Computed values

r²SCAN predicts that tetragonal LaNi2SnAs [P4/nmm] has a states at the Fermi level per eV per atom of its element (La 5d) of 0.67, a states at the Fermi level per eV per atom of its element (La 4f) of 0.092, a states at the Fermi level per eV per atom of its element (Ni 3d) of 0.77, a states at the Fermi level per eV per atom of its element (Sn 5s) of 0.040, a states at the Fermi level per eV per atom of its element (Sn 5p) of 0.48 and a states at the Fermi level per eV per atom of its element (As 4s) of 0.074.
r²SCAN predicts that Ir5CuGa4 [P4/mmm] has a colour CIELAB (L*) of 75, a colour CIELAB (a*) of 2, a colour CIELAB (b*) of 2 and a colour CIELAB (C*) of 3.
r²SCAN shifted to the HSE06 gap + spin-orbit coupling gives trigonal CaI2 (calcium diiodide) [P-3m1] an onset of direct absorption at 1 per μm of 4.98 eV, a theoretical onset above band gap of 0.71 eV, an onset of direct absorption at 10 per μm of 5.03 eV, a direct absorption at 589 nm of 0.00 per μm and an efficiency of an ideal solar cell 0.5 μm thick by direct absorption of 0.0 %.
HSE06 gives SbXe2F9 [Cc] a theoretical least direct gap of 3.94 eV, a theoretical band gap with spin-orbit coupling of 3.72 eV and a theoretical least direct gap with spin-orbit coupling of 3.77 eV.